Calculated properties

Q: What does G0W0@r²SCAN + r²SCAN relaxation energies give for Rh on Hf's site in HfZrO4 (P-1) (an ordered alloy) (remark: less sure for a partly filled d or f shell; the host's gap may be too narrow; not converged with the cell's size; not checked against measurements)?
A: The E(0/1-) - E_VBM is 2.01 eV and the E(1-/3-) - E_VBM is 4.26 eV.